First-principles data

compound & case & functional & remark & result \\
\hline
GaN in the P63mc structure containing 6.1×10²⁰ boron impurities per cubic centimeter on 1.39% of the gallium lattice positions & periodically doped with neutral impurities, r2SCAN cell parameters from before doping, excluding SOC & LAK on r2SCAN geometries & not checked against measurements & host-band free-carrier count per dopant 0.00 \\
monoclinic β-Ga2O3 (C2/m) with 4.17% of the Ga atoms replaced by V (1.6×10²¹ cm⁻³) & neutral dopant in a periodic supercell, site coordinated by 6 O, undoped r2SCAN lattice parameters, Cs site symmetry, without SOC & TASK on r2SCAN geometries & not checked against measurements; one dopant per cell can't show mixed charge states & host-band free-carrier count per dopant 0.00 \\
P-4m2 InAlP2 doped with 3.4×10^20 cm^-3 Ge on P sites (1.56% substitution) & ordered alloy, periodically repeated neutral dopants, lattice constants fixed at the undoped r2SCAN values, no SOC & TASK on r2SCAN geometries & not checked against measurements; one dopant per cell can't show mixed charge states & host-band free-carrier count per dopant 0.00 \\
Fd-3m diamond containing 1.4×10²¹ cm⁻³ of substitutional Si (0.781% of all C sites) & periodically doped with neutral impurities, r2SCAN cell parameters from before doping, excluding SOC & HSE06 on r2SCAN geometries & not checked against measurements & host-band free-carrier count per dopant 0.00; calculated bandgap of the undoped material 5.295 eV; energy separation of filled and empty bands in the doped crystal at the calculated k-points 5.153 eV \\